DFT results

* Mo2SeTe3 (space group C2/m), sheet, 1 monolayer: r2SCAN (remark: doubtful) ionization energy 4.96 eV
* Sc3Rh4Cu (space group R-3m): SOGGA density of states within about 0.2 eV of the Fermi level 0.425 states/eV per atom
* W2SeTe3 (space group Cm), sheet, 3 layers: HSEsol (remark: doubtful) ionization energy 4.55 eV
* Sc2SbSe (space group Pmmn), (001) surface, 13.8 Å film: LDA density of states within about 0.2 eV of the Fermi level 0.553 states/eV per atom
* Nb2Te3 (space group P21/m): r2SCAN shortest distance between two atoms 2.703 Å
* RbMgBi (space group P4/nmm), neutral Mg vacancy defect, supercell size: 24 atoms, reference: pure elements: SevenNet-0 (machine-learned potential) formation energy 1.09 eV
* Mg2SiGeO6 (space group P1): r2SCAN lattice constant a 2.887 Å, lattice constant b 5.834 Å, lattice constant c 6.645 Å
* Zr2TaMoC4 (space group R3m): PBEsol elastic constant C33 509.4 GPa, elastic constant C44 228.0 GPa, Poisson's ratio (Hill average) 0.226, longitudinal speed of sound in a polycrystal 7.758 km/s, transverse speed of sound in a polycrystal 4.617 km/s, elastic Debye temperature 673.4 K
* Sc2AlInSe6 (space group Cm): r²SCANh calculated band gap 1.54 eV
* Ca2LaAlN (space group P4/mmm): HSEsol+SOC density of states within about 0.4 eV of the Fermi level 0.628 states/eV per atom
* Ti2Al2Hf2C5 (space group R-3m), neutral Hf vacancy defect, supercell size: 33 atoms, reference: pure elements: r2SCAN formation energy 6.61 eV
* MoO2 (space group Fm-3m), (110) surface, 8.7 Å film: TASK ionization energy 3.70 eV